1. YSiI (P-3m1): r2SCAN, from the optical spectrum intraband plasma frequency 3.97 eV
2. Nd6Sr21O26 (I4/mmm): r2SCAN, from the optical spectrum intraband plasma frequency 2.35 eV
3. GaCu3S4 (I-42m): r2SCAN, from the optical spectrum intraband plasma frequency 3.62 eV
4. LiGa2 (R-3m): r2SCAN, from the optical spectrum intraband plasma frequency 6.06 eV
5. MnBa8Ge (P4/nmm), wavelength: 555, thickness: 10: r2SCAN, from the optical spectrum intraband plasma frequency 1.28 eV
6. HfSc2LiO2N2 (Pmmm): r2SCAN, from the optical spectrum intraband plasma frequency 4.76 eV
7. Re2W5Ti (R-3m): r2SCAN, from the optical spectrum intraband plasma frequency 5.27 eV
8. AlNi4Si3 (R3), wavelength: 1240, thickness: 10: r2SCAN, from the optical spectrum intraband plasma frequency 3.14 eV
9. Pt8Te (I4/mmm): r2SCAN, from the optical spectrum intraband plasma frequency 4.66 eV
10. AlGaCu (F-43m): r2SCAN, from the optical spectrum intraband plasma frequency 8.42 eV
11. SnIn3O6 (R3): r2SCAN, from the optical spectrum intraband plasma frequency 3.44 eV
12. Na12HfO6 (R-3): r2SCAN, from the optical spectrum intraband plasma frequency 1.82 eV
13. Ti5Mg2N7 (C2/m): r2SCAN, from the optical spectrum intraband plasma frequency 3.91 eV
14. Ta2YO6 (Pmc2_1), wavelength: 633, thickness: 10: r2SCAN, from the optical spectrum intraband plasma frequency 1.78 eV
15. AuMg2 (P6_222): r2SCAN, from the optical spectrum intraband plasma frequency 6.38 eV
16. GaHfNBr (Pmmn): r2SCAN+rVV10, from the optical spectrum intraband plasma frequency 4.80 eV
17. Sc20Zr7N26 (R-3m): r2SCAN, from the optical spectrum intraband plasma frequency 3.68 eV
18. RhO2 (Pbcn): r2SCAN+rVV10, from the optical spectrum intraband plasma frequency 1.53 eV
19. TiMg3O4 (Pm-3m): r2SCAN, from the optical spectrum intraband plasma frequency 2.24 eV
20. Ga4In6Sc2Bi4O21 (Cm): r2SCAN, from the optical spectrum intraband plasma frequency 3.95 eV
21. Al2Mg (P4/nmm): r2SCAN+rVV10, from the optical spectrum intraband plasma frequency 9.81 eV
22. Sr3Sc4O8 (R-3m): r2SCAN, from the optical spectrum intraband plasma frequency 3.55 eV
23. K2C8Br (R-3m): r2SCAN, from the optical spectrum intraband plasma frequency 3.39 eV
24. Rh3Ga3Ge4 (Im-3m): r2SCAN, from the optical spectrum intraband plasma frequency 3.45 eV
25. Mg5Sr (P6/mmm): r2SCAN, from the optical spectrum intraband plasma frequency 5.07 eV
26. MgHf3CN3 (Pm-3m): r2SCAN, from the optical spectrum intraband plasma frequency 4.89 eV
27. Cd2Mg4Ba (P4_2/mnm): r2SCAN, from the optical spectrum intraband plasma frequency 4.27 eV
28. Ga4W2Ge (P4/mbm): r2SCAN+rVV10, from the optical spectrum intraband plasma frequency 4.18 eV
29. AlSb2O6 (P4_2/mnm): r2SCAN, from the optical spectrum intraband plasma frequency 2.75 eV
30. Sc2La2O (P4/mmm): r2SCAN, from the optical spectrum intraband plasma frequency 3.66 eV
31. Mo3NaO8 (Amm2): r2SCAN, from the optical spectrum intraband plasma frequency 4.27 eV
32. Al4Cr2SiB2 (Cmmm): r2SCAN, from the optical spectrum intraband plasma frequency 5.43 eV